When gaseous IrH(CO)4 (10 Pa in 100 Pa of N2) is calculated with unimolecular rate theory on ωB97M-V//PBE0-D3(BJ) (remark: this method missed its lab check on main-group rates), the log10 of an upper bound on the summed rates of all one-step unimolecular decomposition channels in s⁻¹ at 100 °C is 2.4, the log10 of an upper bound on the summed rates of all one-step unimolecular decomposition channels in s⁻¹ at 200 °C is 4.3, the log10 of an upper bound on the summed rates of all one-step unimolecular decomposition channels in s⁻¹ at 300 °C is 5.4 and the log10 of an upper bound on the summed rates of all one-step unimolecular decomposition channels in s⁻¹ at 400 °C is 6.0. When gaseous Ru(CO)4 (10 Pa in 100 Pa of N2) is calculated with unimolecular rate theory on ωB97M-V//PBE0-D3(BJ) (remark: this method missed its lab check on main-group rates; faster routes may be missing), the log10 of an upper bound on the summed rates of all one-step unimolecular decomposition channels in s⁻¹ at 100 °C is -7.3, the log10 of an upper bound on the summed rates of all one-step unimolecular decomposition channels in s⁻¹ at 200 °C is -1.8, the log10 of an upper bound on the summed rates of all one-step unimolecular decomposition channels in s⁻¹ at 300 °C is 1.8, the log10 of an upper bound on the summed rates of all one-step unimolecular decomposition channels in s⁻¹ at 400 °C is 3.8 and the minimum possible temperature for the overall single-step unimolecular decomposition rate to reach 0.01 s⁻¹ is 195 °C. We ran unimolecular rate theory on r2SCAN-D4//PBE0-D3(BJ) on gaseous cyclo[C(CH3)(SiCl3)CHCHCHCH] (10 Pa in 100 Pa N2) (remark: the same calculation in ωB97M-V missed its lab check on main-group rates; faster routes may be missing) and found that its log10 of an upper bound on the summed rates of all one-step unimolecular decomposition channels in s⁻¹ at 100 °C is -16.2, its log10 of an upper bound on the summed rates of all one-step unimolecular decomposition channels in s⁻¹ at 200 °C is -8.4, its log10 of an upper bound on the summed rates of all one-step unimolecular decomposition channels in s⁻¹ at 300 °C is -3.4, its log10 of an upper bound on the summed rates of all one-step unimolecular decomposition channels in s⁻¹ at 400 °C is 0.1 and its minimum possible temperature for the overall single-step unimolecular decomposition rate to reach 0.01 s⁻¹ is 335 °C. We ran unimolecular rate theory on CCSD(T)//PBE0-D3(BJ) on gaseous Al(CH2CHCH2)Cl2 (10 Pa in 100 Pa of N2) (remark: the same calculation in ωB97M-V missed its lab check on main-group rates) and found that its log10 of an upper bound on the summed rates of all one-step unimolecular decomposition channels in s⁻¹ at 100 °C is -14.9, its log10 of an upper bound on the summed rates of all one-step unimolecular decomposition channels in s⁻¹ at 200 °C is -9.0, its log10 of an upper bound on the summed rates of all one-step unimolecular decomposition channels in s⁻¹ at 300 °C is -5.2, its log10 of an upper bound on the summed rates of all one-step unimolecular decomposition channels in s⁻¹ at 400 °C is -2.4 and its minimum possible temperature for the overall single-step unimolecular decomposition rate to reach 0.01 s⁻¹ is 415 °C. We ran unimolecular rate theory on ωB97M-V//PBE0-D3(BJ) on gaseous IrCp(CO)2 (10 Pa in 100 Pa of N2) (remark: this method missed its lab check on main-group rates; the fastest channel needs a change of spin, so may be far slower; a ground state's spin is unsure) and found that its log10 of an upper bound on the summed rates of all one-step unimolecular decomposition channels in s⁻¹ at 100 °C is -19.3, its log10 of an upper bound on the summed rates of all one-step unimolecular decomposition channels in s⁻¹ at 200 °C is -11.3, its log10 of an upper bound on the summed rates of all one-step unimolecular decomposition channels in s⁻¹ at 300 °C is -6.1, its log10 of an upper bound on the summed rates of all one-step unimolecular decomposition channels in s⁻¹ at 400 °C is -2.4 and its minimum possible temperature for the overall single-step unimolecular decomposition rate to reach 0.01 s⁻¹ is 415 °C. We ran unimolecular rate theory on r2SCAN-D4//PBE0-D3(BJ) on gaseous Ir(EtCp)(cod) (10 Pa in 100 Pa of N2, cod: 1,5-cyclooctadiene) (remark: the same calculation in ωB97M-V missed its lab check on main-group rates; faster routes may be missing) and found that its log10 of an upper bound on the summed rates of all one-step unimolecular decomposition channels in s⁻¹ at 100 °C is -22.2, its log10 of an upper bound on the summed rates of all one-step unimolecular decomposition channels in s⁻¹ at 200 °C is -13.5, its log10 of an upper bound on the summed rates of all one-step unimolecular decomposition channels in s⁻¹ at 300 °C is -7.7, its log10 of an upper bound on the summed rates of all one-step unimolecular decomposition channels in s⁻¹ at 400 °C is -3.7 and its minimum possible temperature for the overall single-step unimolecular decomposition rate to reach 0.01 s⁻¹ is 450 °C. We ran unimolecular rate theory on CCSD(T)//PBE0-D3(BJ) on gaseous Rh(cod)Cp (10 Pa in 100 Pa of N2, cod: 1,5-cyclooctadiene) (remark: the same calculation in ωB97M-V missed its lab check on main-group rates; faster routes may be missing; the fastest channel needs a change of spin, so may be far slower) and found that its log10 of an upper bound on the summed rates of all one-step unimolecular decomposition channels in s⁻¹ at 100 °C is -33.8, its log10 of an upper bound on the summed rates of all one-step unimolecular decomposition channels in s⁻¹ at 200 °C is -22.4, its log10 of an upper bound on the summed rates of all one-step unimolecular decomposition channels in s⁻¹ at 300 °C is -15.0, its log10 of an upper bound on the summed rates of all one-step unimolecular decomposition channels in s⁻¹ at 400 °C is -9.7 and its minimum possible temperature for the overall single-step unimolecular decomposition rate to reach 0.01 s⁻¹ is 635 °C. We ran unimolecular rate theory on ωB97M-V//PBE0-D3(BJ) on gaseous CH2CHCHCH2 (10 Pa in 100 Pa N2) (remark: this method missed its lab check on main-group rates; faster routes may be missing) and found that its log10 of an upper bound on the summed rates of all one-step unimolecular decomposition channels in s⁻¹ at 100 °C is -40.5, its log10 of an upper bound on the summed rates of all one-step unimolecular decomposition channels in s⁻¹ at 200 °C is -28.2, its log10 of an upper bound on the summed rates of all one-step unimolecular decomposition channels in s⁻¹ at 300 °C is -20.2 and its log10 of an upper bound on the summed rates of all one-step unimolecular decomposition channels in s⁻¹ at 400 °C is -14.6. We ran unimolecular rate theory on ωB97M(2)//PBE0-D3(BJ) on gaseous RuCp2 (10 Pa in 100 Pa of N2) (remark: the same calculation in ωB97M-V missed its lab check on main-group rates) and found that its log10 of an upper bound on the summed rates of all one-step unimolecular decomposition channels in s⁻¹ at 100 °C is -49.4, its log10 of an upper bound on the summed rates of all one-step unimolecular decomposition channels in s⁻¹ at 200 °C is -35.1, its log10 of an upper bound on the summed rates of all one-step unimolecular decomposition channels in s⁻¹ at 300 °C is -25.8 and its log10 of an upper bound on the summed rates of all one-step unimolecular decomposition channels in s⁻¹ at 400 °C is -19.2. When gaseous AlH2(CH3CH(CH3)O) (10 Pa in 100 Pa N2) is calculated with unimolecular rate theory on PBE0-D3(BJ) (remark: the same calculation in ωB97M-V missed its lab check on main-group rates), the log10 of an upper bound on the summed rates of all one-step unimolecular decomposition channels in s⁻¹ at 100 °C is -8.0, the log10 of an upper bound on the summed rates of all one-step unimolecular decomposition channels in s⁻¹ at 200 °C is -2.8, the log10 of an upper bound on the summed rates of all one-step unimolecular decomposition channels in s⁻¹ at 300 °C is 0.7, the log10 of an upper bound on the summed rates of all one-step unimolecular decomposition channels in s⁻¹ at 400 °C is 2.9 and the minimum possible temperature for the overall single-step unimolecular decomposition rate to reach 0.01 s⁻¹ is 220 °C. We ran unimolecular rate theory on ωB97M-V//PBE0-D3(BJ) on gaseous Al(CH2CHCH2)(C2H5)2 (10 Pa in 100 Pa of N2) (remark: this method missed its lab check on main-group rates) and found that its log10 of an upper bound on the summed rates of all one-step unimolecular decomposition channels in s⁻¹ at 100 °C is -6.4, its log10 of an upper bound on the summed rates of all one-step unimolecular decomposition channels in s⁻¹ at 200 °C is -2.3, its log10 of an upper bound on the summed rates of all one-step unimolecular decomposition channels in s⁻¹ at 300 °C is 0.4, its log10 of an upper bound on the summed rates of all one-step unimolecular decomposition channels in s⁻¹ at 400 °C is 2.2 and its minimum possible temperature for the overall single-step unimolecular decomposition rate to reach 0.01 s⁻¹ is 210 °C. When gaseous CH2CHCHCO (10 Pa in 100 Pa of N2) is calculated with unimolecular rate theory on ωB97M-V//PBE0-D3(BJ) (remark: this method missed its lab check on main-group rates; faster routes may be missing; the fastest channel needs a change of spin, so may be far slower; a species has a lower, rearranged form), the log10 of an upper bound on the summed rates of all one-step unimolecular decomposition channels in s⁻¹ at 100 °C is -20.2, the log10 of an upper bound on the summed rates of all one-step unimolecular decomposition channels in s⁻¹ at 200 °C is -12.3, the log10 of an upper bound on the summed rates of all one-step unimolecular decomposition channels in s⁻¹ at 300 °C is -7.4, the log10 of an upper bound on the summed rates of all one-step unimolecular decomposition channels in s⁻¹ at 400 °C is -4.0 and the minimum possible temperature for the overall single-step unimolecular decomposition rate to reach 0.01 s⁻¹ is 485 °C. When gaseous CH2CNH (10 Pa in 100 Pa of N2) is calculated with unimolecular rate theory on CCSD(T)//PBE0-D3(BJ) (remark: the same calculation in ωB97M-V missed its lab check on main-group rates; faster routes may be missing), the log10 of an upper bound on the summed rates of all one-step unimolecular decomposition channels in s⁻¹ at 100 °C is -25.5, the log10 of an upper bound on the summed rates of all one-step unimolecular decomposition channels in s⁻¹ at 200 °C is -17.3, the log10 of an upper bound on the summed rates of all one-step unimolecular decomposition channels in s⁻¹ at 300 °C is -11.9, the log10 of an upper bound on the summed rates of all one-step unimolecular decomposition channels in s⁻¹ at 400 °C is -8.3 and the minimum possible temperature for the overall single-step unimolecular decomposition rate to reach 0.01 s⁻¹ is 695 °C. We ran unimolecular rate theory on ωB97M(2)//PBE0-D3(BJ) on gaseous PtF5 (10 Pa in 100 Pa N2) (remark: the same calculation in ωB97M-V missed its lab check on main-group rates; spin-orbit coupling is treated only roughly) and found that its log10 of an upper bound on the summed rates of all one-step unimolecular decomposition channels in s⁻¹ at 100 °C is -3.5, its log10 of an upper bound on the summed rates of all one-step unimolecular decomposition channels in s⁻¹ at 200 °C is -0.2, its log10 of an upper bound on the summed rates of all one-step unimolecular decomposition channels in s⁻¹ at 300 °C is 1.8, its log10 of an upper bound on the summed rates of all one-step unimolecular decomposition channels in s⁻¹ at 400 °C is 3.2 and its minimum possible temperature for the overall single-step unimolecular decomposition rate to reach 0.01 s⁻¹ is 140 °C. When gaseous cyclo[C(CH2CH3)(SiH3)CHCHCHCH] (10 Pa in 100 Pa of N2) is calculated with unimolecular rate theory on PBE0-D3(BJ) (remark: the same calculation in ωB97M-V missed its lab check on main-group rates; faster routes may be missing), the log10 of an upper bound on the summed rates of all one-step unimolecular decomposition channels in s⁻¹ at 100 °C is -17.8, the log10 of an upper bound on the summed rates of all one-step unimolecular decomposition channels in s⁻¹ at 200 °C is -9.9, the log10 of an upper bound on the summed rates of all one-step unimolecular decomposition channels in s⁻¹ at 300 °C is -4.7, the log10 of an upper bound on the summed rates of all one-step unimolecular decomposition channels in s⁻¹ at 400 °C is -1.0 and the minimum possible temperature for the overall single-step unimolecular decomposition rate to reach 0.01 s⁻¹ is 370 °C. When gaseous Ru(dmpd)2 (10 Pa in 100 Pa of N2, dmpd: 2,4-dimethylpentadienyl) is calculated with unimolecular rate theory on ωB97M-V//PBE0-D3(BJ) (remark: this method missed its lab check on main-group rates), the log10 of an upper bound on the summed rates of all one-step unimolecular decomposition channels in s⁻¹ at 100 °C is -33.3, the log10 of an upper bound on the summed rates of all one-step unimolecular decomposition channels in s⁻¹ at 200 °C is -21.6, the log10 of an upper bound on the summed rates of all one-step unimolecular decomposition channels in s⁻¹ at 300 °C is -14.0, the log10 of an upper bound on the summed rates of all one-step unimolecular decomposition channels in s⁻¹ at 400 °C is -8.7 and the minimum possible temperature for the overall single-step unimolecular decomposition rate to reach 0.01 s⁻¹ is 655 °C. We ran unimolecular rate theory on PBE0-D3(BJ) on gaseous MoOCl2 (10 Pa in 100 Pa of N2) (remark: the same calculation in ωB97M-V missed its lab check on main-group rates) and found that its log10 of an upper bound on the summed rates of all one-step unimolecular decomposition channels in s⁻¹ at 100 °C is -45.4, its log10 of an upper bound on the summed rates of all one-step unimolecular decomposition channels in s⁻¹ at 200 °C is -33.1, its log10 of an upper bound on the summed rates of all one-step unimolecular decomposition channels in s⁻¹ at 300 °C is -25.2 and its log10 of an upper bound on the summed rates of all one-step unimolecular decomposition channels in s⁻¹ at 400 °C is -19.7. We ran unimolecular rate theory on PBE0-D3(BJ) on gaseous AlClF2 (10 Pa in 100 Pa N2) (remark: the same calculation in ωB97M-V missed its lab check on main-group rates) and found that its log10 of an upper bound on the summed rates of all one-step unimolecular decomposition channels in s⁻¹ at 100 °C is -51.7, its log10 of an upper bound on the summed rates of all one-step unimolecular decomposition channels in s⁻¹ at 200 °C is -38.1, its log10 of an upper bound on the summed rates of all one-step unimolecular decomposition channels in s⁻¹ at 300 °C is -29.3 and its log10 of an upper bound on the summed rates of all one-step unimolecular decomposition channels in s⁻¹ at 400 °C is -23.1. We ran unimolecular rate theory on ωB97M-V//PBE0-D3(BJ) on gaseous Ru(EtCp)2 (10 Pa in 100 Pa N2) (remark: this method missed its lab check on main-group rates) and found that its log10 of an upper bound on the summed rates of all one-step unimolecular decomposition channels in s⁻¹ at 100 °C is -28.5, its log10 of an upper bound on the summed rates of all one-step unimolecular decomposition channels in s⁻¹ at 200 °C is -18.3, its log10 of an upper bound on the summed rates of all one-step unimolecular decomposition channels in s⁻¹ at 300 °C is -11.7, its log10 of an upper bound on the summed rates of all one-step unimolecular decomposition channels in s⁻¹ at 400 °C is -7.0 and its minimum possible temperature for the overall single-step unimolecular decomposition rate to reach 0.01 s⁻¹ is 555 °C. When gaseous SiI4 (10 Pa in 100 Pa N2) is calculated with unimolecular rate theory on ωB97M(2)//PBE0-D3(BJ) (remark: the same calculation in ωB97M-V missed its lab check on main-group rates), the log10 of an upper bound on the summed rates of all one-step unimolecular decomposition channels in s⁻¹ at 100 °C is -21.7, the log10 of an upper bound on the summed rates of all one-step unimolecular decomposition channels in s⁻¹ at 200 °C is -14.2, the log10 of an upper bound on the summed rates of all one-step unimolecular decomposition channels in s⁻¹ at 300 °C is -9.4, the log10 of an upper bound on the summed rates of all one-step unimolecular decomposition channels in s⁻¹ at 400 °C is -6.2 and the minimum possible temperature for the overall single-step unimolecular decomposition rate to reach 0.01 s⁻¹ is 605 °C. When gaseous MoCl4 (10 Pa in 100 Pa of N2) is calculated with unimolecular rate theory on r2SCAN-D4//PBE0-D3(BJ) (remark: the same calculation in ωB97M-V missed its lab check on main-group rates), the log10 of an upper bound on the summed rates of all one-step unimolecular decomposition channels in s⁻¹ at 100 °C is -32.8, the log10 of an upper bound on the summed rates of all one-step unimolecular decomposition channels in s⁻¹ at 200 °C is -22.6, the log10 of an upper bound on the summed rates of all one-step unimolecular decomposition channels in s⁻¹ at 300 °C is -16.1 and the log10 of an upper bound on the summed rates of all one-step unimolecular decomposition channels in s⁻¹ at 400 °C is -11.7. We ran unimolecular rate theory on r2SCAN-D4//PBE0-D3(BJ) on gaseous SiCl3F (10 Pa in 100 Pa N2) (remark: the same calculation in ωB97M-V missed its lab check on main-group rates) and found that its log10 of an upper bound on the summed rates of all one-step unimolecular decomposition channels in s⁻¹ at 100 °C is -46.4, its log10 of an upper bound on the summed rates of all one-step unimolecular decomposition channels in s⁻¹ at 200 °C is -33.3, its log10 of an upper bound on the summed rates of all one-step unimolecular decomposition channels in s⁻¹ at 300 °C is -24.9 and its log10 of an upper bound on the summed rates of all one-step unimolecular decomposition channels in s⁻¹ at 400 °C is -19.1. When gaseous MoO2Cl (10 Pa in 100 Pa N2) is calculated with unimolecular rate theory on r2SCAN-D4//PBE0-D3(BJ) (remark: the same calculation in ωB97M-V missed its lab check on main-group rates), the log10 of an upper bound on the summed rates of all one-step unimolecular decomposition channels in s⁻¹ at 100 °C is -49.2, the log10 of an upper bound on the summed rates of all one-step unimolecular decomposition channels in s⁻¹ at 200 °C is -36.1, the log10 of an upper bound on the summed rates of all one-step unimolecular decomposition channels in s⁻¹ at 300 °C is -27.7 and the log10 of an upper bound on the summed rates of all one-step unimolecular decomposition channels in s⁻¹ at 400 °C is -21.8. We ran unimolecular rate theory on ωB97M(2)//PBE0-D3(BJ) on gaseous CH3NHCHCH2 (10 Pa in 100 Pa N2) (remark: the same calculation in ωB97M-V missed its lab check on main-group rates; faster routes may be missing) and found that its log10 of an upper bound on the summed rates of all one-step unimolecular decomposition channels in s⁻¹ at 100 °C is -24.3, its log10 of an upper bound on the summed rates of all one-step unimolecular decomposition channels in s⁻¹ at 200 °C is -15.3, its log10 of an upper bound on the summed rates of all one-step unimolecular decomposition channels in s⁻¹ at 300 °C is -9.5, its log10 of an upper bound on the summed rates of all one-step unimolecular decomposition channels in s⁻¹ at 400 °C is -5.4 and its minimum possible temperature for the overall single-step unimolecular decomposition rate to reach 0.01 s⁻¹ is 525 °C.